Within PET-OMat-S (machine-learned potential), Mo6GeSi2 (P-62m) is found to have a formation energy from the elements of -0.14 eV per atom.
Within PET-OMat-S (machine-learned potential), MgZrPdZn (F-43m) is found to have a compression modulus of 103 GPa.
BaMg$_3$Se$_4$ (P6$_3$/mmc) was studied in PBEsol, where its formation energy from the elements equals -1.39 eV per atom.
CdSn3O4 (Amm2) (+2% biaxial strain in the (001) plane, other dimensions held) was studied in v2-sregTM, where its DOS within ~0.2 eV of E$_F$ equals 0.041 states/eV per atom.
Pb$_2$GeSSe$_5$ (P3m1) (on the lattice of Sn2GeSSe5) was studied in r²SCAN-L, where its DOS within ~0.2 eV of E$_F$ equals 0.291 states/eV per atom.
Ga$_3$NPAs (P3m1) (at 10 GPa) was studied in HSE06, where its DOS within ~0.2 eV of E$_F$ equals 0.052 states/eV per atom.
Within r²SCAN, Mg$_2$Pb$_3$S$_3$Se$_2$ (R$\bar{3}$m) is found to have a formation energy from the elements of -0.99 eV per atom.
chalcopyrite-type CuPN$_2$ (-1.6% biaxial strain in the (110) plane) was studied in r²SCAN+D3(BJ), where its low-frequency dielectric constant equals 10.0.
GeSn$_4$C (Cm) (at 3 GPa) was studied in r²SCAN, where its longest Ge–X distance (X = first-shell neighbor) equals 1.967 Å and its volumetric strain equals -4.310 %.
AuAg4Sn (C2/m) was studied in MACE-MPA-0 (machine-learned potential), where its wavenumber of the lowest-lying optical phonon at the Brillouin zone centre (negative if imaginary) equals 48.29 cm⁻¹.
RbN3 (P4/mmm) (on the lattice of KN3) was studied in HSE06, where its ⟨d$_{NN}$⟩ equals 1.628 Å and its average of the 8 shortest interatomic distances from the Rb site equals 2.995 Å.
Within PBEsol, AgSc$_2$In (P4/mmm) (remark: doubtful) is found to have a Fermi-surface average of v$_F$ of 2.429 10⁵ m/s.
Li$_4$CuNBr$_2$ (Immm) was studied in r²SCAN+D3(BJ) (remark: doubtful: it includes the strain energy of another functional's geometry), where its formation energy from the elements equals -1.10 eV per atom.
La3YO (Pm-3m) was studied in MACE-MPA-0 (machine-learned potential) (remark: without LO-TO splitting), where its highest-frequency Γ mode without LO–TO splitting equals 263 cm⁻¹.
CsK$_2$Br$_3$ (Immm) was studied in r²SCAN, where its cell volume per atom equals 40.6 Å3/atom.
Ba$_2$Ga$_3$Si (P6/mmm) (-3% biaxial strain in the (11-20) plane, other dimensions held) was studied in optB86b-vdW, where its computed energy band gap equals 0.00 eV.